| Crystal | Method | Remark | hTS of the easiest hop (zero at the clean surface's outermost atom) [Å] |
|---|---|---|---|
| isolated Pt atom on H–Si(111) with one H bonded to every outermost Si atom | r²SCAN+rVV10 | the saddle lies beneath the surface | -3.98 |